{"formula": "L21 Co2TiAl", "xc": "DFT-PBE", "density ρ [g/cm3]": 6.45, "energy above the convex hull of competing phases [meV per atom]": -122, "E_coh [eV per atom]": 5.31, "DOS at the Fermi level [per eV per atom]": 0.36}